First-principles data

At the r2SCAN ΔSCF on HSE06 geometries level, an N atom (bonded to 1 H at 1.05 Å and 3 Si at 1.84 to 1.89 Å; bonded to the added H; 0.1 Å into the amorphous Si4O5N2 from the interface) at interstitial H (charge +1; at the interface) in a stack of Si$_{4}$O$_{5}$N$_{2}$-on-silicon system with (001) substrate orientation (remark: atoms' shifts narrowly missed their lab check; one small model of the interface) shows a N 1s binding energy shift relative to the average inside the defect-free amorphous Si$_{4}$O$_{5}$N$_{2}$ of 1.61 eV.
According to r²SCAN, Ga$_{0.75}$Sc$_{0.25}$N (wurtzite), Y content 2.08% of cation sites (fully relaxed, one Ga$_{35}$Sc$_{12}$YN$_{48}$ SQS, uniform switching through the layered hexagonal (P6_3/mmc) structure) (remark: the same calculation in r2SCAN+rVV10 missed its lab check; real films switch at far lower fields) has a theoretical intrinsic coercivity from the steepest slope of the polarization-reversal path, forward of 25.9 MV/cm and a backward intrinsic coercive field (maximum-slope estimate from the switching path) of 25.7 MV/cm.
According to r²SCAN, interstitial H in amorphous In-Ga-Zn oxide (In:Ga:Zn = 3:1:2) (charge -1, with H bonded to Zn at 1.63 Å, In at 2.10 Å, and 2.54 Å from the nearest O) (remark: a learned potential made the glass; this method's wavenumbers just missed their lab check) has a highest-frequency H vibrational mode (harmonic) of 1528 cm^-1 and a Bader charge on H of -0.44 e.
At the binary-encounter-Bethe (BEB) theory on Hartree-Fock orbitals with an ωB97M-V threshold level, gaseous IrF4 (name: iridium tetrafluoride) (remark: not checked against measurements; Hartree-Fock's electronic state may differ from DFT's) shows a total electron ionization (EI) cross-section maximum of 7.47 Å² and an E(σ$_{max}$) for electron-impact ionization of 122 eV.